Computed values

Compound  Symmetry  Case  Theory  Remark  Result
La3Rh18GaSi11  C2  -  DFT (PBEsol)  -  average DOS within approximately ±0.4 eV of the Fermi level 0.371 states/eV per atom
Sc4Hf3TaN8  R-3m  -  DFT (PBEsol)  -  average DOS within approximately ±0.4 eV of the Fermi level 0.246 states/eV per atom
Nb3Fe7CoAl  P3m1  neutral Nb vacancy (next to 12 Fe and 4 Nb), 36-atom cell  HSE06 hybrid DFT  not the ground state  average DOS within approximately ±0.4 eV of the Fermi level 0.415 states/eV per atom; spin polarization ratio near the Fermi energy 7.35 %; total spin magnetic moment of the cell 51.77 μB; largest on-site spin moment 3.014 μB
Hf5Ti3C8  Cm  Cl substituting for C (site 4 of 8), 1 in 24  HISS  -  average DOS within approximately ±0.4 eV of the Fermi level 0.116 states/eV per atom
D019 MoIr3  -  substitutional yttrium on the molybdenum site, 1 out of 6  HSE12s+SOC  -  average DOS within approximately ±0.4 eV of the Fermi level 0.423 states/eV per atom
Mg3Pd2Ag3  P-62m  Mn substituting for Mg, 1 in 9  r2SCAN+rVV10  -  average DOS within approximately ±0.4 eV of the Fermi level 0.321 states/eV per atom; spin polarization ratio near the Fermi energy -3.44 %; total spin magnetic moment of the cell 4.495 μB; largest on-site spin moment 4.321 μB
CaYRh4Ge4  Cmmm, No. 65  substitutional cobalt on the rhodium site, 1 out of 12  DFT (PBEsol)  -  average DOS within approximately ±0.4 eV of the Fermi level 0.455 states/eV per atom
WHg2TlF6  Immm, No. 71  -  HISS  -  average DOS within approximately ±0.4 eV of the Fermi level 0.282 states/eV per atom
NbSe2  P6_3/mmc, No. 194  substitutional nitrogen on the selenium site (site 1 of 2), N doping level: 3.12%  r2SCAN meta-GGA  doubtful: the cells may differ in a second way, such as a distortion that only some of them made, so their differences needn't come from the stated change  average DOS within approximately ±0.4 eV of the Fermi level 0.543 states/eV per atom
Sr2Ag3Zn  Fmmm, No. 69  substitutional hafnium on the strontium site (next to 8 Ag and 4 Zn), 1 out of 12  HSE06 hybrid DFT  -  average DOS within approximately ±0.4 eV of the Fermi level 0.495 states/eV per atom
Sn5Ge9  Imm2, No. 44  -  HSE06 hybrid DFT  -  average DOS within approximately ±0.4 eV of the Fermi level 0.049 states/eV per atom
Fe3Pt4Cu  P4/mmm  -  r2SCAN meta-GGA  -  average DOS within approximately ±0.4 eV of the Fermi level 0.600 states/eV per atom; spin polarization ratio near the Fermi energy -48.15 %; largest on-site spin moment 3.306 μB
Hf3Zr2C2N3  Cm  -  TM  -  average DOS within approximately ±0.4 eV of the Fermi level 0.244 states/eV per atom
SnPtGe  F-43m  -  SCAN+rVV10  -  average DOS within approximately ±0.4 eV of the Fermi level 0.385 states/eV per atom
Ta2Se  P4/nmm  -  HSE06+D3(BJ)  -  average DOS within approximately ±0.4 eV of the Fermi level 0.390 states/eV per atom
Mn23C6  Fm-3m, No. 225  substitutional iron on the manganese site (3-fold site), 1 out of 23  r2SCAN meta-GGA  doubtful  average DOS within approximately ±0.4 eV of the Fermi level 0.712 states/eV per atom; spin polarization ratio near the Fermi energy 2.54 %; total spin magnetic moment of the cell 26.11 μB; largest on-site spin moment 3.580 μB
Y2PdAuAl4  Amm2, No. 38  neutral yttrium-on-palladium antisite defect, 32 atoms/cell  HSE06 hybrid DFT  -  average DOS within approximately ±0.4 eV of the Fermi level 0.279 states/eV per atom
Zn3PbSe4  Pm-3m, No. 221  -  DFT (PBEsol)  -  average DOS within approximately ±0.4 eV of the Fermi level 0.174 states/eV per atom; maximum phonon frequency at Γ (simulation cell) 197.0 1/cm
ScAg2In4  P4/mmm, No. 123  substitutional zinc on the indium site, 1 out of 16  r2SCAN meta-GGA  -  average DOS within approximately ±0.4 eV of the Fermi level 0.356 states/eV per atom
1T-TaS2  P-3m1, No. 164  -  rev-vdW-DF2  -  average DOS within approximately ±0.4 eV of the Fermi level 0.455 states/eV per atom
Mo2IrRh  Pmm2  neutral Rh-on-Mo antisite (site 1 of 2), 32-atom cell  DFT (PBEsol)  -  average DOS within approximately ±0.4 eV of the Fermi level 0.711 states/eV per atom
LaCu3Ga4  P4/mmm  neutral Cu vacancy (5-fold site), 32-atom cell  HSE06 hybrid DFT  -  average DOS within approximately ±0.4 eV of the Fermi level 0.362 states/eV per atom
Ti4Nb3Pd  Pmmm  neutral Pd-on-Nb antisite (site 1 of 2), 32-atom cell  DFT (PBEsol)  -  average DOS within approximately ±0.4 eV of the Fermi level 1.331 states/eV per atom
RbAgF3  I4/mcm, No. 140  substitutional oxygen on the fluorine site (site 2 of 2), O doping level: 16.7%  r2SCAN+rVV10  -  average DOS within approximately ±0.4 eV of the Fermi level 0.320 states/eV per atom
Ni9Sn2Sb  P4/mmm, No. 123  substitutional platinum on the nickel site (site 4 of 4), 1 out of 36  DFT (PBEsol)  -  average DOS within approximately ±0.4 eV of the Fermi level 0.601 states/eV per atom
Mo2WMn6Si3  C2/m, No. 12  -  HSE06 hybrid DFT  -  average DOS within approximately ±0.4 eV of the Fermi level 0.150 states/eV per atom; Voigt–Reuss–Hill shear modulus 175.7 GPa; Hill Young's modulus EH 438.5 GPa; maximum phonon frequency at Γ (simulation cell) 365.1 1/cm; E_mix (ref. WMn2Si and MoMn2Si, both P4/mmm) 0.628 meV/atom; Poisson's ratio νH in the Hill approximation 0.248
NbW2Mo3  Cmmm, No. 65  neutral tungsten vacancy defect, 36 atoms/cell  r2SCAN meta-GGA  -  average DOS within approximately ±0.4 eV of the Fermi level 0.551 states/eV per atom
ZrSn3S7Te  P3m1  -  r2SCAN+D3(BJ)  -  average DOS within approximately ±0.4 eV of the Fermi level 0.175 states/eV per atom
V2NbTa2C5  R3m, No. 160  neutral niobium-on-tantalum antisite defect (site 2 of 2), 40 atoms/cell  DFT (PBEsol)  -  average DOS within approximately ±0.4 eV of the Fermi level 0.439 states/eV per atom
PuO2  Fm-3m  Cl substituting for O, 1 in 16  r2SCAN meta-GGA  doubtful  average DOS within approximately ±0.4 eV of the Fermi level 0.630 states/eV per atom; spin polarization ratio near the Fermi energy 100 %
Hf4SnAsN2  P-6m2, No. 187  neutral nitrogen vacancy defect, 32 atoms/cell  DFT (PBEsol)  doubtful  average DOS within approximately ±0.4 eV of the Fermi level 0.425 states/eV per atom
ordered Ba1.5Sr1.5LaIn4  I4/mmm, No. 139  -  r2SCAN meta-GGA  -  average DOS within approximately ±0.4 eV of the Fermi level 0.601 states/eV per atom